First-principles data

Crystal & Symmetry & Case & Method & Remark & Result & experimental value \\
\hline
Na4MoWO8 & F-43m & - & WC & - & volume per atom 13.6 Å3/atom & - \\
Sn2GeSeTe2 (11-20) surface & P3m1 & thickness t = 8.5 Å & SCAN & - & theoretical electronic band gap 0.65 eV & - \\
Au (111) surface & - & thickness t = 11.8 Å & PBEsol+D3(BJ) & - & density of electronic states g(E) within roughly 0.2 eV on either side of the Fermi level 0.306 states/eV per atom & - \\
In4BAs2Sb3 & Cm & Sn on the In site (next to 4 Sb), 1 of 12 replaced & PBEsol & - & substitutional energy 0.36 eV & - \\
Al3PAs2 (010) surface & Imm2 & thickness t = 18.0 Å & PW91 & doubtful: it includes the strain energy of another functional's geometry & surface formation energy 0.74 J m⁻² & - \\
In2GaAlAs4 & R3m & - & PBEsol & - & unit-cell parameter a 4.159 Å; lattice parameter c 40.79 Å & - \\
MoGeSi & I4mm & W on the Mo site, 1 of 9 replaced & PBEsol & - & substitutional energy 0.55 eV & - \\
Al3B5N8 & Cm & Zn substituting for Al (site 1 of 3), 1 in 6 & r2SCAN & - & unit-cell parameter a 18.44 Å; b lattice parameter 2.751 Å; lattice parameter c 4.795 Å; ⟨dNN⟩ (dopant site, 4-fold coordination) 1.896 Å; ΔV_atom/V_atom 0.236 % & - \\
ordered Hf0.5Zr0.5O2 & I41/a & neutral O self-interstitial, 24-atom supercell, referenced to the pure elements & SevenNet-0 (machine-learned potential) & - & defect formation energy 1.92 eV & - \\
WO3 & Cmmm & neutral Cu interstitial, 32-atom supercell at +0.75% (110) epitaxial strain & PBEsol & doubtful & net spin magnetization integrated over the cell 0.100 μB; largest on-site spin moment 0.046 μB & - \\
Bi2Te3-type In2Te3 & R-3m & sheet, 2 layers & PBE+D3(BJ) & - & density of electronic states g(E) within roughly 0.2 eV on either side of the Fermi level 0.341 states/eV per atom & - \\
NiCuAl (11-20) surface & P3m1 & thickness t = 5.4 Å & EAM (force field) & - & surface formation energy 1.54 J m⁻² & - \\
greenockite (CdS) & - & P on the S site, +0.75% biaxial strain in the (0001) plane, 1/18 doping & AM05 & doubtful & net spin magnetization integrated over the cell 0.254 μB; largest on-site spin moment 0.049 μB & - \\
TaW2N3 & R32 & neutral N vacancy, 24-atom cell, from the pure elements & r2SCAN & - & defect formation energy 1.01 eV & - \\
BaCuRuAs2 (100) surface & I-4m2 & thickness t = 6.2 Å & PBE & - & electron work function 3.19 eV & - \\
Zn5S2Se2Te & Imm2 & P on the Se site (site 2 of 2), 1 of 6 replaced & PBEsol & - & substitutional energy 1.77 eV & - \\
LiNbO3-type LiTaO3 (11-20) surface & - & thickness t = 7.8 Å & r²SCAN+D3(BJ)-ATM & - & electron affinity 3.75 eV & - \\
InGaAsSb & R3m & - & SevenNet-0 (machine-learned potential) & - & volume per atom 29.8 Å3/atom & - \\
ordered Zn0.25Cd0.75S & P-43m & neutral Cd self-interstitial, 32-atom supercell, referenced to the pure elements & PBEsol & - & defect formation energy 2.49 eV & - \\
Ge2P2Te & P-3m1 & sheet, 1L & PBE+D3(BJ) & - & cleavage energy Ecl 0.65 J m⁻² & - \\
rhombohedral Bi (10-11) surface & - & thickness t = 15.1 Å & BLYP & - & electron work function 4.08 eV & Bi (A7, R-3m): work function = 4.36 eV (photoelectric) \\
InMnO3 & P63/mmc & neutral Mn vacancy defect, cell size N_atoms = 30 & r2SCAN & not the ground state & density of electronic states g(E) within roughly 0.4 eV on either side of the Fermi level 0.081 states/eV per atom; spin polarisation in the vicinity of the Fermi level 99.95 %; net spin magnetization integrated over the cell 17 μB; largest on-site spin moment 3.511 μB & - \\
ScHf5 & P-62m & (10-10) surface, 19.1 Å film & r2SCAN & - & electron work function 3.26 eV & - \\
rutile VO2 (001) surface & P42/mnm & thickness t = 7.0 Å & PBE+U & doubtful & ionization potential (IP) 5.51 eV & - \\